Computed values

Compound & System & Theory & Remark & Result \\
\hline
interstitial O in a non-crystalline In-Ga-Zn mixed oxide (In:Ga:Zn = 2:1:1 by moles of metal) & charge -2, as an oxide ion, with O bonded to In at 2.09 Å, In at 2.10 Å, In at 2.23 Å, Zn at 2.32 Å & r2SCAN meta-GGA & a learned potential made the glass & maximum harmonic wavenumber ν̃_max of the defect atoms, host held fixed 566 cm-1; Bader charge q$_{Bader}$ of that O -1.29 e \\
interstitial Cl in a non-crystalline In-Ga-Zn mixed oxide (In:Ga:Zn = 1:3:6 by moles of metal) & charge -1, as a chloride ion, with Cl bonded to In at 2.55 Å, Zn at 2.58 Å, Zn at 2.64 Å & r2SCAN meta-GGA & a learned potential made the glass & maximum harmonic wavenumber ν̃_max of the defect atoms, host held fixed 245 cm-1; Bader charge q$_{Bader}$ of that Cl -0.68 e \\
chlorine interstitial defect in a-In-Zn-O, In/Zn = 5/1 & charge -1, as a chloride ion, with Cl bonded to In at 2.65 Å, In at 2.74 Å, In at 2.82 Å, In at 2.93 Å & r2SCAN meta-GGA & a learned potential made the glass & maximum harmonic wavenumber ν̃_max of the defect atoms, host held fixed 225 cm-1; Bader charge q$_{Bader}$ of that Cl -0.68 e \\